Computed values

| Formula | Symmetry | Method | Bulk modulus B [GPa] |
|---|---|---|---|
| Lu2Fe2Ge2C | C2/m | r2SCAN | 116 |
| Sc3FeGe3 | C2/m | r2SCAN | 99 |
| NbTeSe | R3m | r2SCAN | 30 |
| Sc4Ag3Al | P4/mmm | r2SCAN | 87 |
| NiMn2N2 | I4/mmm | r2SCAN | 178 |
| HfSiTe | P4/nmm | r²SCAN+rVV10 | 54 |
| Ta2Be17 | R-3m | r2SCAN | 148 |
| CaPdF6 | R-3 | r²SCAN+rVV10 | 32 |